First-principles data

We ran r²SCAN ΔSCF on r²SCAN+rVV10 geometries on a surface Ga atom (bonded to 4 O, and to Cl of the adsorbate; 1.8 Å below the adsorbate-free surface's top heavy atom) beside intact adsorbed SiHCl3 on bare a-InGaZnO$_4$ (coverage = 0.86/nm2) (remark: its lab check passed, but had no case like this; one small patch, and a learned potential made the glass; partly dissociated, with a bond stretched by over 18%; at best metastable, as a reacted form is lower) and found that its Ga 2p3/2 chemical shift referenced to the substrate's own Ga 2p3/2 line is 0.11 eV, its initial-state Ga 2p3/2 chemical shift referenced to the substrate signal is -0.09 eV and its final-state relaxation term in BE(Ga 2p3/2) − BE(substrate Ga 2p3/2) is 0.20 eV.

We ran HSE06 ΔSCF on r²SCAN+rVV10 geometries on a surface Ga atom (bonded to 6 O; 1.5 Å below the surface's top heavy atom; one of 4 alike) of bare β-Ga2O3(010) (remark: its lab check passed, but had no case like this; the surface is metastable, as it has a lower form) and found that its Ga 2p3/2 chemical shift referenced to the substrate's own Ga 2p3/2 line is 0.00 eV.

We ran PBEsol ΔSCF on r²SCAN+rVV10 geometries on a surface Ga atom (bonded to 3 N, and to O of the adsorbate; level with the adsorbate-free surface's top heavy atom) beside the adsorbed product of the step MoO2Cl2 → MoO2Cl* + Cl* on bare GaN(10-10) (coverage 1.01 per nm²) (remark: its lab check passed, but had no case like this; the product may have lower forms) and found that its Ga 2p3/2 chemical shift referenced to the substrate's own Ga 2p3/2 line is 0.15 eV.